First-principles data

Compound	Case	Method	Distance between the Ru and Cl atoms whose bond is broken in the reaction [Å]	Mayer bond order of the Ru–Cl bond broken in the reaction	Distance between the Al and H atoms whose bond is broken in the reaction [Å]	Mayer bond order of the Al–H bond broken in the reaction	Separation of the ruthenium and hydrogen atoms between which the reaction forms a bond [Å]	Ru-H MBO (bond formed on reaction)
pre-reaction complex of the gas-phase ligand exchange RuH2Cl2 + AlH3 → RuH3Cl + AlH2Cl	multiplicity = 3	ωB97X-D3(BJ)	2.22	1.02	1.79	0.47	1.73	0.47